DFT results

Calculations on Ni3Ru on amorphous Al2O3 with r2SCAN (remark: a learned potential made the glass) yield a workfunction of the detached gate metal of 4.46 eV and a work of separation with slabs frozen at the interface geometry of 1.57 J m⁻². With r2SCAN, we obtain for IrSi on amorphous HfO2 (remark: a learned potential made the glass) a workfunction of the detached gate metal of 4.86 eV and a work of separation with slabs frozen at the interface geometry of 2.04 J m⁻². With r2SCAN, we obtain for a HfSb/a-ZrO2 stack (remark: a learned potential made the glass) a workfunction of the detached gate metal of 3.84 eV and a work of separation with slabs frozen at the interface geometry of 2.08 J m⁻². With r2SCAN, we obtain for a MnTa/a-HfO2 stack (remark: a learned potential made the glass) a workfunction of the detached gate metal of 3.96 eV and a work of separation with slabs frozen at the interface geometry of 3.02 J m⁻². Calculations on a W3Al/a-Al2O3 stack with r2SCAN (remark: a learned potential made the glass) yield a workfunction of the detached gate metal of 4.21 eV and a work of separation with slabs frozen at the interface geometry of 2.05 J m⁻². Calculations on Ni3Zr on amorphous HfO2 with r2SCAN (remark: a learned potential made the glass) yield a workfunction of the detached gate metal of 3.71 eV and a work of separation with slabs frozen at the interface geometry of 3.14 J m⁻². Calculations on a Sn/a-Al2O3 stack with r2SCAN (remark: a learned potential made the glass) yield a workfunction of the detached gate metal of 4.19 eV and a work of separation with slabs frozen at the interface geometry of 0.472 J m⁻². Calculations on a Bi3Hf/a-ZrO2 stack with r2SCAN (remark: a learned potential made the glass) yield a workfunction of the detached gate metal of 3.82 eV and a work of separation with slabs frozen at the interface geometry of 1.16 J m⁻².